Simulation summary

| Compound | Space group | Case | Theory | Remark | Result |
|---|---|---|---|---|---|
| Zr2GaC MAX phase | - | - | HSE | - | density of states within about 0.2 eV of the Fermi level 0.232 states/eV per atom |
| Ba2AuIn3 | Cm, No. 8 | +1.5% equibiaxial strain in (001) | HSE | - | density of states within about 0.2 eV of the Fermi level 0.553 states/eV per atom; energy relative to the unstrained cell 3.065 meV/atom; mean in-plane stress, positive in tension 1.037 GPa |
| MgIr2 | Fd-3m, No. 227 | - | MS0 | - | density of states within about 0.2 eV of the Fermi level 0.901 states/eV per atom |
| HfNb | Cmmm, No. 65 | - | N12-SX | - | density of states within about 0.2 eV of the Fermi level 1.181 states/eV per atom; mean Fermi velocity 5.284 10⁵ m/s |
| MgCu2-type CaAl2 | - | - | DFT-LDA | - | density of states within about 0.2 eV of the Fermi level 0.478 states/eV per atom |
| BeCuGe2As4 | I-42m, No. 121 | - | GGA-PBEsol | - | density of states within about 0.2 eV of the Fermi level 0.393 states/eV per atom |
| HfScCu | P4/mmm | - | r2SCAN+rVV10 | doubtful: the average over energy may be far from the value at the Fermi level itself, and can even change the other way | density of states within about 0.2 eV of the Fermi level 1.379 states/eV per atom |
| Ti4C | I41/amd, No. 141 | - | GGA-PBEsol | - | density of states within about 0.2 eV of the Fermi level 1.129 states/eV per atom; shear modulus (Hill average) 42.01 GPa; Young's modulus (Hill average) 115.6 GPa; elastic constant C11 284.2 GPa; elastic constant C12 83.64 GPa; elastic constant C13 112.1 GPa |
| CaCdBi | I4/mmm | - | r²SCAN | - | density of states within about 0.2 eV of the Fermi level 0.223 states/eV per atom |
| Ta6NiPt | Pm-3 | - | LAK | - | density of states within about 0.2 eV of the Fermi level 0.909 states/eV per atom |
| TaRhCo | P63/mmc, No. 194 | +3% equibiaxial strain in (0001) | HSE | - | density of states within about 0.2 eV of the Fermi level 0.721 states/eV per atom; energy relative to the unstrained cell 41.69 meV/atom; mean in-plane stress, positive in tension 15.48 GPa |
| MnPd5 | Cmmm | - | HSE03 | - | density of states within about 0.2 eV of the Fermi level 0.449 states/eV per atom; spin polarisation near the Fermi level -48.56 %; largest spin moment on one atom 4.447 μB |
| TaNbAu3 | Cmcm, No. 63 | - | DFT-LDA | - | density of states within about 0.2 eV of the Fermi level 0.678 states/eV per atom |
| HgYAuGa | F-43m | on the lattice of MgYAuGa | HSE | - | density of states within about 0.2 eV of the Fermi level 0.326 states/eV per atom |
| δ-Pd2Al3 | P-3m1 | at 1.5 GPa | TM | - | density of states within about 0.2 eV of the Fermi level 0.236 states/eV per atom |
| Ca2AuZn2 | Immm, No. 71 | - | GGA-PBEsol | - | density of states within about 0.2 eV of the Fermi level 0.599 states/eV per atom; shear modulus (Hill average) 24.23 GPa; Young's modulus (Hill average) 63.22 GPa; Drude plasma energy (mean over directions) 4.973 eV; resistivity times mean free path, ρλ (mean over directions) 12.74 10⁻¹⁶ Ω m²; Poisson's ratio (Hill average) 0.305 |